## Rh3Mn2Si(010) surface (Cmmm), thickness t = 12.6 Å
HSE06 results
electronic DOS in a window of about ±0.2 eV centered on the Fermi energy: 0.255 states/eV per atom
spin polarisation of the electronic states near the Fermi level: 18.15 %
max. atomic spin moment m_s: 4.408 μ_B

## ordered Hf0.5Zr1.5Pd(110) surface (P4mm), thickness t = 4.7 Å
r²SCAN results
electronic DOS in a window of about ±0.2 eV centered on the Fermi energy: 1.046 states/eV per atom

## Ni2PtCo2, (10-11)-oriented film, film thickness ~9 Å, plane indexed on the ordered lattice, Pd replacing the outermost Co atoms
PBEsol results
electronic DOS in a window of about ±0.2 eV centered on the Fermi energy: 1.315 states/eV per atom
spin polarisation of the electronic states near the Fermi level: -61.72 %
max. atomic spin moment m_s: 1.885 μ_B

## Ga2Pd2YBa(11-20) surface (P-3m1), thickness t = 4.5 Å
HISS results
electronic DOS in a window of about ±0.2 eV centered on the Fermi energy: 0.703 states/eV per atom

## NiCo5Ir(100) surface (I4mm), thickness t = 6.3 Å
BEEF-vdW results
electronic DOS in a window of about ±0.2 eV centered on the Fermi energy: 1.182 states/eV per atom
spin polarisation of the electronic states near the Fermi level: -53.98 %
max. atomic spin moment m_s: 1.873 μ_B

## Ni2Gd2Mg3(110) surface (Cmmm), thickness t = 11.4 Å
PBEsol results
electronic DOS in a window of about ±0.2 eV centered on the Fermi energy: 0.753 states/eV per atom
spin polarisation of the electronic states near the Fermi level: -2.38 %
max. atomic spin moment m_s: 7.013 μ_B

## Au5Y3(10-10) surface (P-62m), thickness t = 6.3 Å
r²SCAN results
electronic DOS in a window of about ±0.2 eV centered on the Fermi energy: 0.711 states/eV per atom

## RhIn2 (I4/mcm), (101) surface, 10.7 Å film
HSE06 results
remark: doubtful
electronic DOS in a window of about ±0.2 eV centered on the Fermi energy: 0.303 states/eV per atom

## La5Ag4 (C2/m), (010) surface, 8.0 Å film
r²SCAN results
electronic DOS in a window of about ±0.2 eV centered on the Fermi energy: 1.083 states/eV per atom

## NiMn3 (I4/mmm)
AM05 results
remark: doubtful: the cell isn't fully relaxed
electronic DOS in a window of about ±0.2 eV centered on the Fermi energy: 1.053 states/eV per atom
mean Fermi velocity ⟨v_F⟩: 3.036 10⁵ m/s
spin polarisation of the electronic states near the Fermi level: 31.97 %
max. atomic spin moment m_s: 1.019 μ_B

## Pt5Co, (110)-oriented film, thickness ≈ 8 Å, indexed as {100} in the underlying cubic cell, Ni substituted for the outermost Co
HSE06 results
electronic DOS in a window of about ±0.2 eV centered on the Fermi energy: 0.477 states/eV per atom
spin polarisation of the electronic states near the Fermi level: -6.82 %
max. atomic spin moment m_s: 2.390 μ_B

## AuPt2Ca3(100) surface (Cmmm), thickness t = 7.4 Å
AM05 results
electronic DOS in a window of about ±0.2 eV centered on the Fermi energy: 0.326 states/eV per atom

## Ni2Co (Immm)
MS-B86bl results
electronic DOS in a window of about ±0.2 eV centered on the Fermi energy: 0.772 states/eV per atom
mean Fermi velocity ⟨v_F⟩: 3.618 10⁵ m/s
spin polarisation of the electronic states near the Fermi level: -62.05 %
max. atomic spin moment m_s: 1.870 μ_B

## CrWNb2C2 (P4mm)
LDA results
electronic DOS in a window of about ±0.2 eV centered on the Fermi energy: 0.550 states/eV per atom

## Ag4Au5(100) surface (I4/mmm), thickness t = 13.0 Å
PBEsol results
remark: doubtful
electronic DOS in a window of about ±0.2 eV centered on the Fermi energy: 0.237 states/eV per atom

## Mo5V2 (C2/m)
LDA results
electronic DOS in a window of about ±0.2 eV centered on the Fermi energy: 0.575 states/eV per atom

## Cu4MnS5(100) surface (I-4), thickness t = 8.1 Å
HSE06 results
electronic DOS in a window of about ±0.2 eV centered on the Fermi energy: 0.200 states/eV per atom
spin polarisation of the electronic states near the Fermi level: 98.74 %
max. atomic spin moment m_s: 2.669 μ_B

## CoKCl3(10-10) surface (P6_3/mmc), thickness t = 11.8 Å
PBEsol results
electronic DOS in a window of about ±0.2 eV centered on the Fermi energy: 0.848 states/eV per atom
spin polarisation of the electronic states near the Fermi level: -94.44 %
max. atomic spin moment m_s: 2.451 μ_B

## SnNiAuIn(010) surface (C2/m), thickness t = 10.3 Å
HSE06 results
electronic DOS in a window of about ±0.2 eV centered on the Fermi energy: 0.373 states/eV per atom

## GaPt2Sc2(100) surface (Immm), thickness t = 4.2 Å
r2SCAN+SOC results
electronic DOS in a window of about ±0.2 eV centered on the Fermi energy: 0.713 states/eV per atom

## GaGe2Bi, (110)-oriented film, roughly 8 angstroms thick
LDA results
electronic DOS in a window of about ±0.2 eV centered on the Fermi energy: 0.209 states/eV per atom

## Zr3Mg (Pmmn)
r²SCAN results
electronic DOS in a window of about ±0.2 eV centered on the Fermi energy: 0.905 states/eV per atom

## PtTe2 (platinum ditelluride) (C2/m), freestanding sheet, number of layers: 3
r2SCAN+D3(BJ) results
electronic DOS in a window of about ±0.2 eV centered on the Fermi energy: 0.190 states/eV per atom

## ZnNiPtTi(100) surface (I-4m2), thickness t = 3.8 Å
WC results
remark: doubtful
electronic DOS in a window of about ±0.2 eV centered on the Fermi energy: 0.448 states/eV per atom

## Ru2Si (C2/m)
HSE12s results
electronic DOS in a window of about ±0.2 eV centered on the Fermi energy: 0.446 states/eV per atom

## ScFeCo2Sb2 (Pmn21), (010) surface, 8.2 Å film
PBEsol results
electronic DOS in a window of about ±0.2 eV centered on the Fermi energy: 0.736 states/eV per atom
spin polarisation of the electronic states near the Fermi level: 3.75 %
max. atomic spin moment m_s: 2.604 μ_B

## ZrYN2(11-20) surface (R-3m), thickness t = 13.2 Å
HSE06 results
electronic DOS in a window of about ±0.2 eV centered on the Fermi energy: 0.288 states/eV per atom

## La3Pt2Ge4 (C2/m), (010) surface, 8.7 Å film
HSE12s results
electronic DOS in a window of about ±0.2 eV centered on the Fermi energy: 0.618 states/eV per atom

## MoV2Ti(110) surface (F-43m), thickness t = 6.5 Å
r²SCAN results
electronic DOS in a window of about ±0.2 eV centered on the Fermi energy: 1.406 states/eV per atom

## AlCuIrZr(110) surface (F-43m), thickness t = 8.9 Å
WC results
electronic DOS in a window of about ±0.2 eV centered on the Fermi energy: 0.610 states/eV per atom

## HfZrNb2Si2 (I4mm), (100) surface, 5.7 Å film
HSE06 results
electronic DOS in a window of about ±0.2 eV centered on the Fermi energy: 0.722 states/eV per atom

## Au2Mg4Ca(001) surface (P4_2/mnm), thickness t = 11.1 Å
r2SCAN+SOC results
remark: doubtful
electronic DOS in a window of about ±0.2 eV centered on the Fermi energy: 0.424 states/eV per atom